DFT results

Hf3FeCo2 [P-3m1] was studied in DFT-r2SCAN (remark: doubtful: it includes the strain energy of another functional's geometry), where its E_form equals -0.32 eV atom⁻¹.

Ge2 Mn1 Ru1 Y1 [I-4m2] was studied in DFT-PBEsol, where its E_form equals -0.61 eV atom⁻¹.

VWMnGe [F-43m] was studied in DFT-r2SCAN (remark: not the ground state; doubtful), where its E_form equals 0.17 eV atom⁻¹.

Within DFT-PBEsol, Al4 Au2 Sc3 [C2/m] is found to have an E_form of -0.67 eV atom⁻¹.

Within rev-vdW-DF2, In2 Se3 Zr1 [P21/m] is found to have an E_form of -0.85 eV atom⁻¹.

Within OFR2, F6 Mo1 Pb1 [P312] (remark: doubtful: it includes the strain energy of another functional's geometry) is found to have an E_form of -2.38 eV atom⁻¹.

Within WC, NaScRuH6 [F-43m] is found to have an E_form of -0.46 eV atom⁻¹.

Within DFT (LDA), S3 Se4 Sn1 Zn6 [Cm] (remark: doubtful: it includes the strain energy of another functional's geometry) is found to have an E_form of -0.47 eV atom⁻¹.

Within rMS-RPBEl, O1 Pt1 S2 Sr1 [Cmcm] (remark: doubtful: it includes the strain energy of another functional's geometry) is found to have an E_form of -0.93 eV atom⁻¹.

NbRuCoAl [F-43m] was studied in DFT (LDA) (remark: doubtful: it includes the strain energy of another functional's geometry), where its E_form equals -0.46 eV atom⁻¹.

Within AM05, silver aluminium sulfide [R3m] is found to have an E_form of -0.74 eV atom⁻¹.

Al1 B5 N4 P2 [R3] was studied in SCAN (remark: doubtful: it includes the strain energy of another functional's geometry), where its E_form equals -0.70 eV atom⁻¹.

Ca2 Ge1 Hf1 O6 [I4/m] was studied in MS2, where its E_form equals -3.00 eV atom⁻¹.

Within MS1, Mg1 P1 Zr3 [Pm-3m] is found to have an E_form of -0.37 eV atom⁻¹.

As1 Ga3 P1 Sb1 [P3m1] (P3m1 ordering, 25% unlike pairs) was studied in PET-MAD-S 1.6 (machine-learned potential), where its E_form equals -0.34 eV atom⁻¹.

Within RPA@r²SCAN, Cu1 Ir2 Pt1 [P4/mmm] is found to have an E_form of 0.17 eV atom⁻¹.

Within DFT-PBEsol, As2 Ba1 Cu6 [P4/mmm] is found to have an E_form of -0.28 eV atom⁻¹.

Within DFT-HSE06, UCoAs2 [P4/nmm] (remark: doubtful: it includes the strain energy of another functional's geometry) is found to have an E_form of -0.80 eV atom⁻¹.

Within SevenNet-0 (machine-learned potential), Ge2 Ni1 Ru1 Sc1 [I-4m2] is found to have an E_form of -0.61 eV atom⁻¹.

Within DFT-r2SCAN, Ni4 Si5 V1 [P3m1] is found to have an E_form of -0.32 eV atom⁻¹.

Within DFT-r2SCAN, Au2 Cu7 Sn3 [P3m1] (remark: doubtful: it includes the strain energy of another functional's geometry) is found to have an E_form of 0.07 eV atom⁻¹.

La1 O6 Rb1 V2 [Fm-3m] was studied in WC (remark: doubtful: it includes the strain energy of another functional's geometry), where its E_form equals -2.66 eV atom⁻¹.

Within AM05, SrPdIn [P-62m] is found to have an E_form of -0.59 eV atom⁻¹.

Within SOGGA, TiPtS4 [P2/m] (remark: doubtful: it includes the strain energy of another functional's geometry) is found to have an E_form of -0.79 eV atom⁻¹.